Task: estimate the r2SCAN+rVV10 result for Hf2SbSe2 (R-3m).
Answer: mean Bader basin volume (Hf) 14.5 Å³, mean Bader basin volume (Sb) 30.9 Å³ and mean Bader basin volume (Se) 32.3 Å³

Task: estimate the DFT (r2SCAN) result for Y<sub>2</sub>IrSn (P4/mmm).
Answer: mean Bader basin volume (Y) 15.7 Å³, mean Bader basin volume (Ir) 28.3 Å³ and mean Bader basin volume (Sn) 33.9 Å³

Q: What does DFT (r2SCAN) give for CsYBe<sub>2</sub>F<sub>8</sub> (R32)?
A: The mean Bader basin volume (Cs) is 37.1 Å³, the mean Bader basin volume (Y) is 12.9 Å³, the mean Bader basin volume (Be) is 1.3 Å³ and the mean Bader basin volume (F) is 16.8 Å³.

Q: What does DFT (r2SCAN) give for Ta<sub>4</sub>Ga<sub>2</sub>C (Pbam)?
A: The mean Bader basin volume (Ta) is 15.8 Å³, the mean Bader basin volume (Ga) is 17.8 Å³ and the mean Bader basin volume (C) is 11.1 Å³.

Task: estimate the DFT (r2SCAN) result for Y<sub>5</sub>Ir<sub>4</sub>Si<sub>10</sub> (P4/mbm).
Answer: mean Bader basin volume (Y) 14.5 Å³, mean Bader basin volume (Ir) 24.2 Å³ and mean Bader basin volume (Si) 17.0 Å³

Q: What does r2SCAN+U+rVV10 give for iron tetrachloride (Cmmm)?
A: The mean Bader basin volume (Fe) is 8.9 Å³ and the mean Bader basin volume (Cl) is 26.1 Å³.

Task: estimate the r2SCAN+rVV10 result for C<sub>3</sub>HAg<sub>2</sub>N<sub>3</sub>O<sub>3</sub> (C2/c).
Answer: mean Bader basin volume (Ag) 19.1 Å³, mean Bader basin volume (C) 3.9 Å³, mean Bader basin volume (O) 14.4 Å³, mean Bader basin volume (N) 11.9 Å³ and mean Bader basin volume (H) 1.9 Å³

Q: What does DFT (r2SCAN) give for Y<sub>2</sub>IrSn<sub>2</sub> (C2/m)?
A: The mean Bader basin volume (Y) is 16.8 Å³, the mean Bader basin volume (Ir) is 28.8 Å³ and the mean Bader basin volume (Sn) is 29.1 Å³.